Computed values

| Formula | Space group | Functional | Remark | Electron band mass [m₀] |
|---|---|---|---|---|
| OsFrF6 | R-3 | SCAN+rVV10 | doubtful | 5.34 |
| LaZrPO6 | P312 | PBEsol | - | 0.68 |
| lanthanum disilicate | C2/m | LDA+U | - | 0.61 |
| Ge5SSe3Te | I4mm | rVV10 | - | 0.24 |
| Hf2N2Te | Immm | PBEsol | doubtful | 0.32 |
| SnGeSe4 | P-42c | TASK | - | 0.22 |
| WHfK2O6 | Fm-3m | PBEsol | doubtful | 0.45 |
| ZnCa4O5 | I4 | vdW-DF-cx | - | 0.41 |
| Sr2AuP | R3m | TASK | - | 0.46 |
| CdSiSb2 | I-42d | LDA | - | 0.03 |
| CaMg5As4 | P-3m1 | PBEsol | - | 0.35 |
| ZrHf2Ba3O9 | P-3m1 | r2SCAN+rVV10 | - | 0.50 |
| NbTaLa2O8 | Cm | r2SCAN | - | 1.13 |
| TlLi2PO4 | I-42m | PBEsol | - | 0.71 |
| AsSAt | P21/m | HSE03 | - | 0.20 |
| RhGaF6 | R-3 | WC | - | 2.81 |
| Ga3In5Sb8 | I-4m2 | HSE06 | - | 0.02 |
| Al2CuLiTe4 | I-4 | PBEsol | - | 0.16 |
| Ga2InSc3N6 | P3m1 | r2SCAN+SOC | - | 0.38 |
| Na4Br2IClF4 | Amm2 | HSE06 | - | 2.69 |
| SnSr6S8 | Fm-3m | PBEsol | - | 0.36 |
| RbClF | I4/mmm | TASK | - | 3.84 |
| NaKO | Cmce | MS2 | - | 0.38 |
| Al3PAsSb | Cm | r2SCAN | - | 0.33 |
| LaPO4 | I41/a | PBEsol | doubtful | 5.69 |
| Be4Se3O | P-43m | LDA | - | 0.39 |
| ZnSr2O3 | Pnma | r2SCAN | - | 0.34 |
| PtZr2S4Se2 | C2/m | rVV10 | doubtful | 0.32 |
| Sr3BiBr3 | Pm-3m | SG4 | - | 0.37 |
| Ge2Bi2Te3Se3 | Cm | SCAN+rVV10 | doubtful: the gap is so narrow that the bands may be inverted | 0.12 |
| Zn5BeSe6 | P3m1 | SOGGA | - | 0.11 |
| Na4Br3Cl | Amm2 | HSE06 | - | 0.44 |